r2SCAN with HSE06's shift gives a-Ge40Te10Se5S45 (remark: a learned potential made the glass; this method failed a lab check: Tauc gap, between like materials) a computed Tauc gap of 1.39 eV.

r2SCAN meta-GGA predicts that amorphous La42Si39Al19 oxide (remark: a learned potential made the glass) has a formation energy of -3.327 eV/atom.

r2SCAN with HSE06's shift gives a-Si0.7Al0.3O0.74N0.74 (remark: a learned potential made the glass) a computed Tauc gap of 5.11 eV and a refractive index at 633 nm of 1.809.

r2SCAN+rVV10 predicts that amorphous Si65La30B5 oxynitride with 15% N (remark: a learned potential made the glass) has a density of 3.907 g/cm³, a Young's modulus of 87.9 GPa, a mean coordination of the cations of 4.86, a mean bond length of 2.028 Å and a formation energy of -2.90 eV/atom.

r2SCAN+rVV10 predicts that a-Ag18As20S62 (remark: a learned potential made the glass) has a density of 3.944 g/cm³, a Young's modulus of 23.7 GPa, a mean coordination of 3.07, a mean bond length of 2.409 Å and a formation energy of -0.0184 eV/atom.

r2SCAN meta-GGA gives a-(SiO2)0.675(B2O3)0.112(Al2O3)0.071(ZrO2)0.142 (remark: a learned potential made the glass) a static dielectric constant of 5.17.

r2SCAN with HSE06's shift predicts that a-Hf0.88Ba0.12O0.92N0.64 (remark: a learned potential made the glass) has a computed Tauc gap of 3.33 eV and a refractive index at 633 nm of 2.354.

r2SCAN meta-GGA predicts that Co40Fe35Zr17B8 metallic glass (remark: a learned potential made the glass) has a density of 7.731 g/cm³, a mean coordination of 12.2, a mean bond length of 2.623 Å and a formation energy of -0.0267 eV/atom.

r2SCAN with HSE06's shift predicts that amorphous Al53B39La8 oxynitride with 45% N (remark: a learned potential made the glass) has a refractive index at 633 nm of 1.870.

r2SCAN+rVV10 gives amorphous Si52B30Ca10La8 oxide (remark: a learned potential made the glass) a density of 2.671 g/cm³, a Young's modulus of 54.3 GPa, a mean coordination of the cations of 4.14, a mean bond length of 1.799 Å and a formation energy of -2.96 eV/atom.

r2SCAN meta-GGA predicts that a-(ZnO)0.708(GeO2)0.25(In2O3)0.042 (remark: a learned potential made the glass) has a static dielectric constant of 11.5.

r2SCAN meta-GGA predicts that Co86B14 metallic glass (remark: a learned potential made the glass) has a density of 8.555 g/cm³, a mean coordination of 12.3, a mean bond length of 2.433 Å and a formation energy of 0.0678 eV/atom.

r2SCAN with HSE06's shift predicts that a-B0.65Al0.35O1.018N0.321 (remark: a learned potential made the glass) has a computed Tauc gap of 5.16 eV and a refractive index at 633 nm of 1.659.

r2SCAN with HSE06's shift gives a-Ge5Si20Te45Se30 (remark: a learned potential made the glass) a refractive index at 1550 nm of 2.934.

r2SCAN+rVV10 predicts that amorphous Pb50Ba40Te10 oxide (remark: a learned potential made the glass) has a density of 6.664 g/cm³, a Young's modulus of 29.3 GPa, a mean coordination of the cations of 4.42, a mean bond length of 2.473 Å and a formation energy of -1.86 eV/atom.

r2SCAN+rVV10 predicts that a-(SiO2)0.788(Na2O)0.182(B2O3)0.03 (remark: a learned potential made the glass) has a density of 2.397 g/cm³, a Young's modulus of 59.7 GPa, a mean coordination of the cations of 4.40, a mean bond length of 1.913 Å and a formation energy of -2.81 eV/atom.